First-principles data

Task: estimate the PBE result for the (11-20) surface of Ni2Ge [P63/mmc] (7.9 Å film).
Answer: DOS within ~0.2 eV of E_F 0.673 states/eV per atom

Q: What does revPBE give for the (10-10) surface plane of trigonal HfTi2C3 (hafnium titanium carbide) [P-3m1] (film 5.5 angstroms in thickness)?
A: The DOS within ~0.2 eV of E_F is 0.718 states/eV per atom.

Q: What does PBE give for the (100) surface plane of monoclinic CrMnB8 (chromium manganese boride) [C2/m] (film 5.4 angstroms in thickness)?
A: The DOS within ~0.2 eV of E_F is 0.457 states/eV per atom, the spin polarization around the Fermi energy is -13.57 % and the maximum spin magnetic moment on a single atom is 1.134 Bohr magnetons.

Task: estimate the PBEsol result for hexagonal intermetallic SrGaAl(11-20) [P-6m2] (film 6.6 angstroms in thickness).
Answer: DOS within ~0.2 eV of E_F 1.048 states/eV per atom

Task: estimate the WC result for tetragonal intermetallic AgCuZn2(110) [P4/mmm] (film 6.4 angstroms in thickness) (remark: doubtful).
Answer: DOS within ~0.2 eV of E_F 0.299 states/eV per atom

Q: What does PBE give for the (001) surface of B19 TiPt [Pmma] (14.5 Å film)?
A: The DOS within ~0.2 eV of E_F is 0.996 states/eV per atom.

Task: estimate the LDA result for rhombohedral ordered InP0.5As0.5(11-20) [R-3m] (film 9.8 angstroms in thickness).
Answer: DOS within ~0.2 eV of E_F 0.557 states/eV per atom

Task: estimate the PBEsol result for tetragonal intermetallic PdPb2(101) [I4/mcm] (film 4.5 angstroms in thickness) (remark: doubtful).
Answer: DOS within ~0.2 eV of E_F 0.483 states/eV per atom